First-principles data

compound  space group  system  theory  remark  magnetic moment [μB per atom]
Fe2CuAl3  -  (110) film, about 8 Å thick, with Au for the outermost Cu  DFT-HSE06  -  0.80
CoRhRu  I4mm  (100)-oriented surface, 9.2 Å slab  DFT-PBEsol  doubtful  0.47